GGA-PBEsol gives Pt6MnMg5 (Immm, orthorhombic) a lowest optical phonon at the zone centre (negative if imaginary) of 82.11 cm⁻¹.
HSE gives the PtWNb6 (100) surface (I4/mmm, tetragonal) (9.2 Å thick film) a work function of 4.4 eV.
GGA-PBEsol gives GaCuSTe (Cc, monoclinic) a transverse speed of sound in a polycrystal of 2.377 km/s and an elastic Debye temperature of 281.0 K.
r²SCAN gives the GaRu2V2 (110) surface (Cmcm, orthorhombic) (11.9 Å thick film) a mean distance to the nearest neighbour of 2.461 Å, a distance between the film's outermost nuclei of 11.27 Å and a shortest distance between two atoms of 2.266 Å.
DFT-LDA gives the YLi2O6I (11-20) surface (R-3, rhombohedral) (10.3 Å thick film) an electron affinity of 5.3 eV.
AM05 gives Nb substituting for Hf in HfAuCu4 (F-43m) (1 in 4) a density of states within about 0.4 eV of the Fermi level of 0.442 states/eV per atom.
GGA-PBEsol predicts that the Zn2Hg2CdSe5 (010) surface (Imm2, orthorhombic) (6.3 Å thick film) has an electron affinity of 4.3 eV.
r²SCAN gives P substituting for N (site 3 of 3) in Hf3Zr2TiN6 (P-3m1) (1 in 24) a lattice constant a of 3.212 Å, a lattice constant c of 15.71 Å, a mean distance from the doped site to its 6 nearest neighbours of 2.411 Å and a change in volume per atom of 2.280 %.
r²SCAN predicts that the Y2MgGeO6 (11-20) surface (R-3, rhombohedral) (5.4 Å thick film) has an electron affinity of 2.7 eV.
GGA-PBEsol predicts that the (100) surface of BaNiRuGe2 (I-4m2) (6.1 Å film) has a calculated band gap of 0.0 eV.
HSE predicts that a substitutional aluminum impurity at the gallium site (Al_{Ga}) in Ga3PdMg2 (P6_3/mmc, hexagonal) (1/18 substitution) has a substitution energy of -0.1 eV.
GGA-PBEsol gives Cu8PtNi3Co2 (C2, monoclinic) a volume of 11 Å³ per atom.
HSE12 predicts that a neutral zinc vacancy (V_{Zn}) in ZnCuF5 (C2/c, monoclinic) (cell size N_atoms = 28) (remark: not the ground state; doubtful) has a calculated widest gap near the Fermi level of 1.165 eV.
r²SCAN predicts that Cu8U3ScSi8 (I4mm, tetragonal) has a calculated band gap of 0.0 eV.
MS0 gives a neutral rhodium vacancy (V_{Rh}) in Al3Rh (P4_2/mnm, tetragonal) (cell size N_atoms = 32) a density of states within about 0.4 eV of the Fermi level of 0.228 states/eV per atom.
rVV10 gives Ta substituting for Pt in PtTe (R-3m) (1 in 14) a density of states within about 0.4 eV of the Fermi level of 0.509 states/eV per atom.
GGA-PBEsol gives PtIrBaS6 (P312, trigonal) a volume of 25 Å³ per atom.
r2SCAN+rVV10 predicts that V substituting for Cu in chalcopyrite CuAlS2 (I-42d) (1 in 10) has a net spin moment of the cell of 4 μB and a largest spin moment on one atom of 2.755 μB.
DFT-LDA predicts that Cu5Rh2 (C2/c, monoclinic) has a density of states within about 0.4 eV of the Fermi level of 0.968 states/eV per atom.
PET-OMat-S (machine-learned potential) gives a neutral strontium vacancy (V_{Sr}) in BiAuSr2 (P4/mmm, tetragonal) (relative to the pure elements, supercell of 32 atoms) a defect formation energy of 1.9 eV.
r²SCAN predicts that the AlOsMoLi (110) surface (F-43m, cubic) (6.4 Å thick film) has a mean distance to the nearest neighbour of 2.555 Å, a distance between the film's outermost nuclei of 6.250 Å and a shortest distance between two atoms of 2.467 Å.
r²SCAN predicts that the NbZrSb (100) surface (Pnma, orthorhombic) (11.0 Å thick film) has a surface energy of 2.2 J/m².
r²SCAN gives the Zn2RuZr3 (10-10) surface (P-3m1, trigonal) (8.0 Å thick film) a mean distance to the nearest neighbour of 2.742 Å, a distance between the film's outermost nuclei of 7.057 Å and a shortest distance between two atoms of 2.690 Å.
r²SCAN predicts that Cl substituting for Te in Pb2SnSe2Te (P-3m1) (1 in 4) has a substitution energy of -0.5 eV.
HISS predicts that a substitutional cerium impurity at the thorium site (Ce_{Th}) in a sheet of Th2S2SeH2 (12.5% Ce substitution) (remark: doubtful) has an ionization potential of 8.3 eV.
r²SCAN gives the (101) surface of MgCoB (P4/nmm) (11.9 Å film) a work function of 4.8 eV.
r²SCAN predicts that Ta3Mo3CN3 (P4mm) has a lattice constant a of 3.044 Å and a lattice constant c of 12.64 Å.
r²SCAN gives a neutral germanium-on-silicon antisite defect (Ge_{Si}) (site 4 of 5) in GeSi11 (P31m, trigonal) (cell size N_atoms = 36) a mean outward shift of the defect site's first shell of neighbours of 0.032 Å and a largest shift of a host atom of 0.036 Å.
rMS-RPBEl predicts that the Fr2Te3 (110) surface (Cmc2_1, orthorhombic) (13.9 Å thick film) has an ionization potential of 3.9 eV.
HSE gives a neutral gallium-on-manganese antisite defect (Ga_{Mn}) in GaFeMn6N2 (Fm-3m, cubic) (cell size N_atoms = 40) a net spin moment of the cell of 93.6 μB and a largest spin moment on one atom of 3.482 μB.
r²SCAN predicts that a substitutional indium impurity at the zinc site (In_{Zn}) (4-fold site) in Ga4Zn3AgY2 (P-4m2, tetragonal) (1/12 substitution) has a density of states within about 0.4 eV of the Fermi level of 0.307 states/eV per atom.
SOGGA predicts that Al2Ga3B10P15 (P1, triclinic) (dopants far apart) (remark: doubtful: the reference from which the result counts may be unsound) has an interaction energy of the pair (negative for attraction) of -0.059 eV.